## Nb<sub>2</sub>Ru<sub>7</sub> (space group No. 12)
PET-OMat-S (machine-learned potential) results
modulus of rigidity (Hill average): 75.86 GPa
Hill-averaged Young's modulus: 207.3 GPa
Poisson's ratio (Voigt–Reuss–Hill average): 0.366
longitudinal sound speed in the polycrystalline material: 5.738 km s⁻¹
speed of sound (shear waves, polycrystal): 2.636 km s⁻¹
Debye temperature derived from elastic moduli: 357.8 K

## VPtS<sub>2</sub>Te<sub>2</sub> (space group No. 10)
vdW-DF-cx results
formation energy from the elements: -0.53 eV per atom